DFT results

[HSE06 ΔSCF on r²SCAN+rVV10 geometries] bare monoclinic-phase HfO2 (-111) substrate, Si atom (in C3H9Si; bonded to 3 C, and to O of the surface) of the adsorbed product of the step SiMe3(NMe2) → SiMe3* + NMe2*, adsorbate coverage of 0.76 per nm² (remark: not checked against measurements; the product may have lower forms): Si 2p3/2 binding energy shift with respect to Si bound to one N and 3 C in gaseous (dimethylamino)trimethylsilane = 0.23 eV
[RPBE ΔSCF on r²SCAN+rVV10 geometries] bare cubic TaN(100), distorted, Si atom (in SiH3; bonded to 3 H, and to 2 Ta of the surface; one of 2 alike) of reacted Si2H6 (split into 2 × SiH3 (on Ta)), coverage 0.65 per nm² (remark: not checked against measurements; the thin slab distorts; the surface is metastable, as it has a lower form; the slab is probably too thin, so it may be 0.4 eV off; other products may be lower): Si 2p3/2 binding energy shift with respect to Si bound to 3 H and another Si in gaseous Si2H6 (adsorbate-free surface's work function added) = -3.23 eV
[r²SCAN ΔSCF on r²SCAN+rVV10 geometries] clean MgO(100) slab, Si atom (in H9NSi3; bonded to 2 H and N, and to O of the surface) of reacted trisilylamine (rearranged), adsorbate coverage of 0.71 per nm² (remark: not checked against measurements; other products may be lower): Si 2p3/2 CLS (reference: Si bonded to 3 H and N in SiH3(NSi2H6) gas) = -1.47 eV, initial-state part of the Si 2p3/2 shift (relative to Si bonded to 3 H and N in gaseous SiH3(NSi2H6)) = -0.35 eV, final-state (screening) part of the Si 2p3/2 shift (relative to Si bonded to 3 H and N in gaseous SiH3(NSi2H6)) = -1.12 eV
[r²SCAN ΔSCF on r²SCAN+rVV10 geometries] clean Cu(111), Si atom (bonded to N and 3 C) of intact adsorbed SiMe3(NMe2), adsorbate coverage of 1.14 per nm² (remark: not checked against measurements; the hole is probably overscreened in this small cell): core-level Si 2p3/2 binding-energy shift (relative to Si bonded to N and 3 C in gaseous SiMe3(NMe2), after adding the adsorbate-free surface's work function) = 0.06 eV, final-state (screening) part of the Si 2p3/2 shift (relative to Si bonded to N and 3 C in gaseous SiMe3(NMe2), after adding the adsorbate-free surface's work function) = -1.62 eV
[HSE06 ΔSCF on r²SCAN+rVV10 geometries] hydroxylated anatase TiO2(001), with 4.7 terminal OH per nm², Si atom (in C3H9Si; bonded to 3 C, and to O of the surface) of the adsorbed product of the step O-H* + SiMe3(NMe2) → O-SiMe3* + HNMe2, coverage 0.78 per nm² (remark: not checked against measurements; the real surface's full reconstruction is left out; the product may have lower forms): Si 2p3/2 binding energy shift with respect to Si bound to one N and 3 C in gaseous (dimethylamino)trimethylsilane = 0.13 eV
[RPBE ΔSCF on r²SCAN+rVV10 geometries] Ir(111)-(2×2) with 0.25 ML of O in fcc sites, Si atom (bonded to 2 H and 2 Cl) of intact adsorbed SiH2Cl2, adsorbate coverage of 0.98 per nm² (remark: not checked against measurements; at best metastable, as a reacted form is lower): Si 2p3/2 XPS chemical shift vs. Si bonded to 2 H and 2 Cl in SiH2Cl2 vapor with the adsorbate-free surface's work function added = -1.68 eV
[PBEsol ΔSCF on r²SCAN+rVV10 geometries] β-Si3N4(0001) slab terminated by 6.0 NH2 and 6.0 NH per square nanometer of surface, Si atom (in SiH3; bonded to 3 H, and to N of the surface) of the adsorbed product of the step N-H* + Si2H6 → N-SiH3* + SiH4, adsorbate coverage of 0.67 per nm² (remark: not checked against measurements; the product may have lower forms): ΔEB(Si 2p3/2) relative to Si coordinated by 3 H and one Si in Si2H6 gas = -1.51 eV
[PBEsol ΔSCF on r²SCAN+rVV10 geometries] Si-terminated bare CoSi2(111) surface (outermost trilayer Si-Co-Si), Si atom (in C4H12NSi; bonded to 2 H and N, and to Co of the surface) of reacted SiH3(NEt2) (split into C4H12NSi (on Co and Si) and H (on Co and Si)), adsorbate coverage of 0.91 per nm² (remark: not checked against measurements; other products may be lower): core-level Si 2p3/2 binding-energy shift (relative to Si bonded to 3 H and N in gaseous SiH3(NEt2), after adding the adsorbate-free surface's work function) = -1.12 eV